DFT results

With r2SCAN+rVV10, we obtain for a film of orthorhombic ScAlN$_2$ (100) [wurtzite (11-20)] on hexagonal silver cobalt oxide (0001) a work of separation of 2.43 J/m^2, a closest atomic contact across the interface of 2.07 Å and an interface dipole Δ of -2.23 eV.